Computed values

We ran HSE06 ΔSCF on r2SCAN+rVV10 geometries on an F atom (no bond to the surface; accepting an H bond from O) of reacted NF3 (split into FNO (with O from the slab, with no bond to the surface) and 2 × F (on Hf)) on hydroxylated monoclinic HfO2(-111), with 2.3 terminal OH, 2.3 bridging OH and 2.3 H2O per nm² (coverage 0.76 per nm²) (remark: its lab check passed, but had no case like this; other products may be lower; less sure, as electrons probably drifted into a level that the hole pulls down; a charge-transfer final state, so the main line may lie higher) and found that its EB(F 1s) (adsorbate-free surface E_vac = 0, calibrated to one experimental line) is 688.59 eV.
We ran rev-vdW-DF2//r2SCAN+rVV10 on the ligand transfer F* + TiCl4 → Cl* + TiFCl3, which hands Cl to a top Ga atom (originally bonded to 3 F and 2 O; already with 2 Cl in place of as many F) on fluorinated β-Ga2O3(010), with 11.6 F per nm² (1.37 nm² cell) (remark: r2SCAN+rVV10 missed its lab check on barriers; a higher saddle may lie on the way; a more strongly bound state lies off this path; no saddle was found; the ligand ends on another atom; the surface is metastable, as it has a lower form) and found that its Ea,overall (largest rise from any state to a later one, incl. desorption) is 0.51 eV.
We ran HISS on a threefold-coordinated Si atom with one dangling bond and three Si neighbours, near the interface between HfSiO4 and Si(001) (0.5 Å into the Si from interface 2, the lower (001) face of Si against HfSiO4, total charge 0, reaction: Si• + HCl → Si-Cl + H) (remark: one path at one site in one model; a route with other bond changes is lower; the released atom ends up bonded, not free; not checked against measurements) and found that its transition-state energy relative to the isolated neutral dangling bond and gas-phase HCl is 1.18 eV.
When the band of the Si-O stretch of OH bonded to Si and Zr (one mode per cell) at the reacting site after the step Zr-O-H* + Hf(NMe2)4 → Zr-O-Hf(NMe2)3* + HNMe2 (earlier: ZrCl4 binds at O-H and loses Cl as HCl, then H2O replaces the grafted group's Cl with OH, releasing HCl (three times)) on Q³ α-cristobalite SiO2(101) surface (4.9 SiOH nm⁻²) (computational cell 1.6 nm² in area) is calculated with rev-vdW-DF2 (remark: the product may have lower forms), the average interatomic distance in the bonds that stretch is 1.677 Å.